PBE0-D3(BJ)/SMD//B3LYP-D4 run on the aqueous cleavage of the Zr-O bond of ZrF3-OSi(OH)3 (a cluster model of a silicate of Zr) by F⁻, 3 further explicit waters, etchant at 1 mol/L, a path on which the metal first binds the new group (remark: this method missed its lab check; rough, as its top isn't a saddle; the metal has fewer neighbors than in many solids, so may react far more easily than its film; the metal may hold too few waters; ωB97M-V's barriers on metals are below measured ones; forms with a further bridge, which can be much lower, were left out) finished: Δ‡G at 25 °C (greatest increase from the reactants or any preceding local minimum) = 43.1 kJ mol⁻¹, log10 k (Eyring, per bond, k in s⁻¹, 25 °C, 1 M etchant) = 5.2